Calculated properties

Zr4PdGa (space group I422) was studied in r2SCAN, where its lightness in the CIE L*a*b* color space equals 80, its CIELAB a* equals 3, its b* value equals 2 and its CIELAB chroma C* equals 3.
monoclinic Sc$_2$RuGe$_2$ (space group C2/m, no. 12) was studied in r2SCAN, where its lightness in the CIE L*a*b* color space equals 73, its CIELAB a* equals 1, its b* value equals -1 and its CIELAB chroma C* equals 1.
rhombohedral Y$_8$InSb$_3$Te$_4$ (space group R$\bar{3}$m, no. 166) was studied in r2SCAN+rVV10, where its lightness in the CIE L*a*b* color space equals 64, its CIELAB a* equals -4, its b* value equals -1 and its CIELAB chroma C* equals 4.
Within r2SCAN, orthorhombic ordered Ta$_{0.5}$Nb$_{1.5}$Ru (space group Cmmm, no. 65) is found to have a lightness in the CIE L*a*b* color space of 85, a CIELAB a* of -1, a b* value of 4 and a CIELAB chroma C* of 4.
Within r2SCAN, triclinic AgAu$_2$Al$_2$ (space group P$\bar{1}$, no. 2) is found to have a lightness in the CIE L*a*b* color space of 83, a CIELAB a* of 0.00, a b* value of -1 and a CIELAB chroma C* of 1.
La2AgZn4Ge3 (space group P-4m2) was studied in r2SCAN, where its lightness in the CIE L*a*b* color space equals 79, its CIELAB a* equals 0.00, its b* value equals 0.00 and its CIELAB chroma C* equals 1.
Within r2SCAN, orthorhombic SrLaAg$_2$ (space group Amm2, no. 38) is found to have a lightness in the CIE L*a*b* color space of 76, a CIELAB a* of -1, a b* value of 3 and a CIELAB chroma C* of 3.
Within r2SCAN, hexagonal ScIr$_2$ (space group P6$_3$/mmc, no. 194) is found to have a lightness in the CIE L*a*b* color space of 85, a CIELAB a* of 1, a b* value of 2 and a CIELAB chroma C* of 2.